Crystal; System; Method; Combined contribution of all boron atoms to the net spin magnetisation [electrons]; Combined contribution of all nitrogen atoms to the net spin magnetisation [electrons]; Combined contribution of all oxygen atoms to the net spin magnetisation [electrons]
h-boron nitride; O_N-O_N pair, lattice parameters fixed at measured values, defect charge +1, total spin 1/2, approximate point group Cs; HSE06; 0.79; 0.11; 0.10